Computed values

Q: What does r2SCAN+rVV10 give for the band of the bend of OH bonded to two Hf (the 2nd highest in wavenumber of 5 such; one mode per cell) at the reacting site after the step O-H* + TiCl4 → O-TiCl3* + HCl on hydroxylated monoclinic HfO2(-111), with 2.3 terminal OH and 2.3 bridging OH per nm² (1.3 nm² cell) (remark: such values missed their lab check in r2SCAN+rVV10; the product may have lower forms)?
A: The harmonic normal-mode frequency is 1040 cm^-1 and the harmonic wavenumber ν̃ of the deuterated analogue (D instead of H) is 759 cm^-1.

Q: What does DD-PBE0 on HSE06 geometries give for the Ge-Fe pair (GeGa–FeGa) in wurtzite gallium nitride (charge 0, spin 2, about C1 symmetry, nucleus: Ga with 4 N at 1.90 to 2.00 Å, 3.17 Å from the atom with the most spin)?
A: The site spin magnetisation (Voronoi-cell integration) is 0.008 electrons.

Q: What does r2SCAN with semicore states give for an O atom (bonded to 1 In and 3 Zn at 1.95 to 2.12 Å) in a-InGaZnO4 (cooling rate 3 K/ps) (defect-free, quenched sample 6) (remark: such values missed their lab check; a learned potential made the glass)?
A: The ¹⁷O quadrupole coupling constant (C_Q) is 1.73 MHz.

Task: estimate the r2SCAN on r2SCAN+rVV10 geometries result for a Mo atom (bonded to 2 O and 2 Cl) of intact adsorbed MoO2Cl2 on p(2×2) asymmetric-dimer reconstruction of clean Si(100) (coverage 0.85 per nm²) (remark: at best metastable, as a reacted form is lower; less sure, as electrons probably drifted into a level that the hole pulls down).
Answer: Q_Bader of Mo (final state, incl. core-hole charge) 1.70 e, Mo atomic spin moment (core-hole state) 2.10 μB and Bader electron gain ΔN of the adsorbate in response to core ionization (overestimates the transferred charge) 0.89

Task: estimate the HSE06 on r2SCAN geometries result for an O atom (bonded to 4 Zn; 3.08 Å from the defect) at interstitial H (charge -1; as H on metal; nearest metals Zn at 1.7 Å, Zn at 1.8 Å, Zn at 2.9 Å, Zn at 3.0 Å and Ga at 3.1 Å) in amorphous Ga-Zn oxide (Ga:Zn = 1:5) (remark: such values missed their lab check; a learned potential made the glass; usually not the lowest form at this charge).
Answer: ¹⁷O quadrupole coupling constant (C_Q) 2.64 MHz

Q: What does PBEsol give for cubic trinickel aluminide (Pm-3m, No. 221) (L12 structure, in tension along [100], other stresses relaxed) (remark: past the first instability in PBEsol)?
A: The elastic strain energy per atom under a tensile strain of 27.5% is 360.6 meV/atom, the elastic strain energy per atom under a tensile strain of 30% is 418.5 meV/atom, the elastic strain energy per atom under a tensile strain of 32.5% is 477.6 meV/atom, the elastic strain energy per atom under a tensile strain of 35% is 537.4 meV/atom, the elastic strain energy per atom under a tensile strain of 37.5% is 597.0 meV/atom and the elastic strain energy per atom under a tensile strain of 40% is 655.6 meV/atom.

Q: What does dielectric-dependent r2SCAN hybrid on r2SCAN geometries give for Cr_Si at the Si core of the basal-plane 30° Shockley partial dislocation in hexagonal silicon carbide (P6_3mc, No. 186) (4H polytype, Burgers vector 1/3⟨1-100⟩, line along ⟨11-20⟩, glide plane (0001), core structure: glide set, with its core atoms paired along the line, one defect per 12.3 Å of line) (remark: the same calculation in r2SCAN missed its lab check in Si)?
A: The dislocation binding energy of the defect with charge 0, positive if attractive is 0.45 eV.

Task: estimate the harmonic transition-state theory on optB88-vdW//rev-vdW-DF2 result for CF3C(O)CC(CF)O* → CF3C(O)CCO* + CF* on Rh(100) (remark: the same calculation in rev-vdW-DF2 missed its lab check on barriers).
Answer: decadic logarithm of the forward rate coefficient in s⁻¹ at 200 °C 4.8, decadic logarithm of the forward rate coefficient in s⁻¹ at 300 °C 6.4, decadic logarithm of the forward rate coefficient in s⁻¹ at 400 °C 7.5 and common logarithm of the rate constant of the back reaction in s⁻¹ per site, at 300 °C and unit coverages 1.4

Task: estimate the r²SCAN result for an O atom (bonded to 1 In and 3 Ga; to 2 In and 2 Ga without the defect; 3.79 Å from the defect) at an O vacancy (charge +2; the missing O was bonded to 2 In and 1 Ga; nearest metals In at 1.6 Å, Ga at 2.6 Å, In at 2.6 Å, Ga at 3.1 Å and Ga at 3.6 Å) in amorphous InGaO_x (In/Ga = 1/2) (remark: such values missed their lab check; a learned potential made the glass; includes a lasting rearrangement of the glass).
Answer: ¹⁷O quadrupole coupling constant (C_Q) -3.29 MHz and EFG asymmetry parameter η 0.86

Q: What does HSE06 on r2SCAN geometries give for InSb (F-43m) with Ge replacing 3.12% of the In atoms (4.5×10²⁰ cm⁻³) (periodic array of neutral dopants, at the undoped r2SCAN+rVV10 lattice, no spin-orbit coupling) (remark: not checked against measurements)?
A: The VBM energy of the doped crystal relative to the pristine VBM, after alignment at the host cores is -0.033 eV, the Bloch spectral weight of the VB edge is 99 %, the fraction of the valence band edge state on germanium is 0.4 %, the conduction-band shift ΔEc relative to the undoped crystal, aligned at the host cores is -0.252 eV, the conduction-band-edge spectral weight after doping is 78 % and the Ge contribution to the conduction band minimum is 5.8 %.

Q: What does r²SCAN give for an O atom (bonded to 3 Ga; 3.34 Å from the defect) at interstitial H (charge -1; as H on metal; nearest metals Ga at 1.6 Å, Zn at 2.7 Å, Ga at 3.1 Å, Ga at 3.2 Å and Zn at 3.3 Å) in amorphous In-Ga-Zn oxide (In:Ga:Zn = 1:4:1) (remark: such values missed their lab check; a learned potential made the glass; usually not the lowest form at this charge)?
A: The ¹⁷O quadrupole coupling constant (C_Q) is 5.26 MHz and the EFG asymmetry parameter η is 0.60.

Task: estimate the BEEF-vdW on rev-vdW-DF2 geometries result for an ordered monolayer of the phosphonic acid C10H6F17O3P (R-PO(OH)2 → RPO3H* + H*, R = 1H,1H,2H,2H-perfluorodecyl, H* on a surface anion) on bare GeO2(110) in the rutile structure (3.74 molecules per nm², 2 per cell) (remark: not checked against measurements; sensitive to the slab's thickness; a proton has passed between the heads, so the equation gives their average form).
Answer: ΔE_rxn per molecule (vs uncoated surface + gas, negative if favourable) -2.68 eV

Task: estimate the r²SCAN result for an In atom (with a share of the trapped electrons; neighbours O at 2.14, 2.18, 2.20 and 2.51 Å; nearest metal Ga at 2.67 Å; 1.65 Å from the defect) at an O vacancy (charge 0; the missing O was bonded to 1 In and 2 Ga; nearest metals Ga at 1.5 Å, In at 1.6 Å, Ga at 2.6 Å, Ga at 3.3 Å and In at 3.4 Å) in amorphous In-Ga oxide (In:Ga = 1:1) (remark: not checked against measurements; a learned potential made the glass; with the core hole its sign may differ).
Answer: initial-state ΔBE(In 1s) vs. the In mean in the defect-free film 0.47 eV and initial-state contribution to the In 1s binding energy shift, referenced to the same atom with no defect present 0.28 eV

Task: estimate the r²SCAN result for a Zn atom (bonded to 3 O and 1 H; to 4 O without the defect; 1.71 Å from the defect) at an O vacancy holding one H (charge +1; as H on metal; the missing O was bonded to 2 Ga and 1 Zn; nearest metals Ga at 1.7 Å, Zn at 1.8 Å, Ga at 3.0 Å, Zn at 3.3 Å and Ga at 3.5 Å) in amorphous GaZnO_x (Ga/Zn = 2/1) (remark: such values missed their lab check; a learned potential made the glass).
Answer: zinc-67 quadrupolar coupling C_Q 13.9 MHz and EFG asymmetry parameter η 0.74

Task: estimate the BEEF-vdW on rescaled rev-vdW-DF2 geometries result for C49-TiSi2(021), Si-terminated, with one Si at 5.1 Å depth replaced by Zn (axes a < c < b) (remark: the same calculation in rev-vdW-DF2 missed its lab check on pure metals; the real surface would probably be partly covered by its own adatoms).
Answer: reaction energy ΔE for host + Zn(s) → Zn-substituted host + Si(s) 0.58 eV

Q: What does harmonic transition-state theory on optB88-vdW//rev-vdW-DF2 give for the decomposition of chemisorbed or physisorbed CH3CCC(CH3)O to surface-bound CH3CCCCH3 and O on Co/Si-terminated CoSi2(110) (remark: the same calculation in rev-vdW-DF2 missed its lab check on barriers; the saddle has no imaginary mode on a rigid slab)?
A: The decadic logarithm of the forward rate coefficient in s⁻¹ at 200 °C is 3.7, the decadic logarithm of the forward rate coefficient in s⁻¹ at 300 °C is 5.2, the decadic logarithm of the forward rate coefficient in s⁻¹ at 400 °C is 6.2, the common logarithm of the rate constant of the back reaction in s⁻¹ per site, at 300 °C and unit coverages is -2.6 and the log10 of the reactive sticking coefficient at 300 °C is 0.0.

Task: estimate the r2SCAN+rVV10 result for the reaction HfH3* + F* → Hf vacancy + HfH3F(g) at a top Hf atom (originally bonded to 6 F) on HfF4(-111) surface (1.78 nm² cell) (remark: not checked against measurements).
Answer: energy change on desorption of the etch product 3.60 eV

Task: estimate the RPBE//rev-vdW-DF2 result for SiBr2* scission to SiBr* + Br* on Si-terminated ZrSi2 (021) (axis convention c < a < b) (remark: not checked against measurements).
Answer: energy change of the surface reaction, each species adsorbed on its own -0.91 eV

Task: estimate the r2SCAN on HSE06 geometries result for the Zn-Ti pair (ZnAl–TiAl) in wurtzite aluminum nitride (charge -1, spin 1/2, about Cs symmetry, nucleus: N with 2 Al at 1.84 Å, 1 Ti at 1.90 Å and 1 Zn at 2.05 Å, 1.9 Å from the atom with the most spin).
Answer: ¹⁴N nuclear quadrupole coupling constant -1.17 MHz and site spin magnetisation (Voronoi-cell integration) -0.012 electrons

Q: What does LAK on r2SCAN geometries give for an O atom (bonded to 3 In; 3.08 Å from the defect) at an O vacancy with one H 4.4 Å away (charge +1; as H on metal; the missing O was bonded to 1 In and 2 Ga; the metals nearest to the vacant site are Ga at 2.1 Å, Ga at 2.5 Å, In at 2.7 Å, In at 3.1 Å and Ga at 3.2 Å) in amorphous InGaO_x (In/Ga = 2/1) (remark: such values missed their lab check; a learned potential made the glass)?
A: The ¹⁷O quadrupole coupling constant (C_Q) is -2.12 MHz.

Task: estimate the ωB97X-D3(BJ) result for the gas-phase abstraction reaction between Mo(N(CH3)2)4 and CH3 producing Mo(CH3NCH2)(N(CH3)2)3 plus CH4.
Answer: first reactant's reacting C–H bond length 1.10 Å, Mayer bond order of the first reactant's reacting carbon–hydrogen bond 0.95, first reactant's Hirshfeld charge on molybdenum 0.64 e and Hirshfeld charge of the reaction-site C atom in the first reactant -0.08 e

Q: What does r2SCAN on HSE06 geometries give for the N-Ge pair (NC–GeC) in diamond (carbon) (charge 0, spin 1/2, about Cs symmetry, nucleus: C with 4 C at 1.53 to 1.55 Å, 2.34 Å from the atom with the most spin, mean of 2 alike)?
A: The site spin magnetisation (Voronoi-cell integration) is 0.033 electrons.

Q: What does r2SCAN ΔSCF on r2SCAN+rVV10 geometries give for a C atom (in C9H24HfN3; bonded to 3 H and N; one of 3 alike) of the adsorbed product of the step O-H* + Hf(NEtMe)4 → O-Hf(NEtMe)3* + HNEtMe on hydroxylated hexagonal La2O3(0001) surface at a coverage of 10.0 OH nm⁻² (coverage 0.83 per nm²) (remark: not checked against measurements; one of several forms of this termination; the surface is metastable, as it has a lower form; the product may have lower forms; a little less sure, as it converged slowly)?
A: The C 1s binding-energy shift relative to gas-phase Hf(NEtMe)4 (C bonded to 3 H and N), averaged over 4 atoms of this kind is -1.46 eV and the relaxation part of the C 1s core-level binding-energy shift relative to C with 3 H and N neighbors in isolated gas-phase tetrakis(ethylmethylamino)hafnium, averaged over 4 such atoms is -0.79 eV.

Task: estimate the r2SCAN-D4/SMD//B3LYP-D4 result for the cleavage of the Si–O bond by aqueous OH⁻ in the SiF3-OSi(OH)3 cluster model of SiO2 (6 further explicit waters, etchant at 1 mol/L, associative path) (remark: this method missed its lab check; in ωB97M-V/SMD it lies below a neighboring minimum, so is no barrier from that side).
Answer: fourth transition-state free energy with respect to infinitely separated reactants (2 hydrogen transfers, 25 °C) -45.0 kJ mol⁻¹ and Gibbs energy change from the isolated reactants to the fifth transition state (H transfer) at 25 °C -42.8 kJ mol⁻¹

Q: What does r2SCAN+rVV10 give for zinc blende GaN co-doped with 12.5% Li and 25% Ti on the cation sites (stress-free, one quasi-random Ga30Ti12Li6N48 cell) (remark: not checked against measurements)?
A: The a is 4.523 Å.

Q: What does HSE06 on r2SCAN geometries give for a Zn atom (bonded to 4 O; 3.65 Å from the defect) at an O vacancy with one H 2.4 Å away (charge -1; as H on metal; the missing O was bonded to 1 In, 1 Ga and 2 Zn; the metals nearest to the vacant site are Zn at 1.5 Å, Zn at 1.6 Å, In at 2.0 Å, Ga at 3.0 Å and Ga at 3.6 Å) in a-In–Ga–Zn–O with cation ratio In:Ga:Zn = 1:1:2 (remark: such values missed their lab check; a learned potential made the glass; it may ionize in a larger cell; metals trap two of the electrons, and in HSE06 such forms are almost never as stable as charge +1; includes a lasting rearrangement of the glass)?
A: The zinc-67 quadrupolar coupling C_Q is 24.9 MHz.

Q: What does HSE06-D3(BJ)//r2SCAN+rVV10 give for the reaction O-TaCl4* + H2 → O-TaHCl3* + HCl (co-reactant's ligand exchange; following O-H* + TaCl5 → O-TaCl4* + HCl; the grafted Ta is bonded to one O and one OH of the surface) on α-cristobalite SiO2(101) with 4.9 single silanols per nm² (1.63 nm² cell)?
A: The calculated initial band gap Eg of the thin slab with its surface states is 4.25 eV, the top of the slab's occupied states referenced to vacuum before the step is -8.60 eV, the E_LUMO of the slab vs. vacuum (before the step) is -4.35 eV, the calculated thin-slab Eg at the TS including surface states is 4.47 eV, the calculated thin-slab band gap with surface states for the product surface after any gaseous product has desorbed is 4.63 eV and the highest occupied level of the slab relative to the vacuum level after the reaction and removal of any gaseous product is -8.22 eV.

Q: What does optB86b-vdW on r2SCAN geometries give for vacancy-mediated migration of Pd in trigonal divanadium nitride (P-31m, No. 162) (on V's site, paired with a vacancy of V) (remark: the same calculation in r2SCAN missed its lab check)?
A: The Ea for diffusion at constant cv is 2.22 eV.

Task: estimate the TASK result for interstitial O near the interface of amorphous Al2O3 on amorphous In3GaZn2O8 (2.8 Å into the amorphous In3GaZn2O8 from interface 1, bonded to 1 In + 1 O + 1 Zn at charge +2, bonded to 1 Al + 2 In + 1 Zn at charge -2) (remark: one site in one model; a metastable level in HSE06; the glass itself may hold the carrier; not converged with the cell's size; its depth differs with its charge; the same calculation in HSE06 missed its lab check).
Answer: ε(0/-1) − E_VBM, a-In3GaZn2O8 1.12 eV

Q: What does ωB97M-V/SMD//B3LYP-D4 with no outer waters give for [Sb(C2H4NO2)2(OH)(H2O)] in water (distorted pentagonal pyramidal, singlet, ligand bound by 2 amine N and 2 carboxyl O; ligand, in any protonation state: glycinate)?
A: The highest occupied orbital eigenvalue εH is -9.232 eV, the ε_LUMO (orbital may be diffuse) is 0.829 eV, the solvation free energy (continuum model) is -227.5 kJ mol⁻¹ and the electric dipole moment is 15.08 D.

Task: estimate the HSE06+D3(BJ) result for a V_S carrying 2 extra H atoms near the amorphous HfO2/single-layer MoS2 interface (1.5 Å into the monolayer MoS2 from interface 1) (remark: one site in one model; its depth differs with its charge; this method missed its lab check).
Answer: Fermi contact coupling of 95Mo at the atom carrying the most spin, charge state -1 59.9 MHz

Task: estimate the r2SCAN+rVV10 result for the reaction Si2H6(g) → SiH3* + SiH3* (dissociative adsorption; SiH3 goes to the Al atom and SiH3 to the As atom) at two bonded surface atoms (bare Al and bare As) on bare (110) face of AlAs (1.36 nm² cell).
Answer: product bond length r(Si–Al) for the newly formed bond 2.46 Å and product bond length r(Si–As) for the newly formed bond 2.34 Å